Computed values

monoclinic ZrO2 (P21/c), Mn on Zr's site by hybrid DFT (HSE06) → nearest-neighbor Mn-O distance (charge state +3) 1.80 Å, manganese displacement from the lattice site in the +3 charge state 0.43 Å, nearest-neighbor Mn-O distance (charge state +1) 1.85 Å, manganese displacement from the lattice site in the +1 charge state 0.38 Å, nearest-neighbor Mn-O distance (charge state 0) 1.84 Å, manganese displacement from the lattice site in the 0 charge state 0.30 Å